Calculated properties

r2SCAN+rVV10 run on α-cristobalite SiO2(101) with a single-silanol density of 4.9 nm⁻², band of the bend of OH bonded to Si (mixed with the Si-O stretch of OH bonded to Si; motion of the slab's own bonds; 2 modes per cell) at the reacting site before the step Ru(chd)(CO)3 → Ru(chd)(CO)2* + CO (chd = 1,3-cyclohexadiene), slab model with a cell area of 1.6 nm² finished: share of the named motion in the band = 62 %